orthorhombic AgPd₂ [Immm], spin-orbit: if heavy by DFT-r2SCAN → phonon-limited resistivity at 300 K along the best direction in r2SCAN, with any correction for spin-orbit coupling 5.29 μΩ cm, ratio of the highest to the lowest resistivity by direction in r2SCAN, with any correction for spin-orbit coupling 1.28, phonon-limited resistivity at 77 K by Ziman's formula in r2SCAN, with any correction for spin-orbit coupling 1.03 μΩ cm, rise of the phonon-limited resistivity with temperature at 300 K in r2SCAN, with any correction for spin-orbit coupling 0.353 % per K, Drude lifetime of the electrons at 300 K in r2SCAN, with any correction for spin-orbit coupling 27.1 fs, plasma energy in r2SCAN 5.58 eV
hexagonal CaGaGe [P6₃/mmc] by DFT-r2SCAN → phonon-limited resistivity at 300 K along the best direction in r2SCAN, with any correction for spin-orbit coupling 76.14 μΩ cm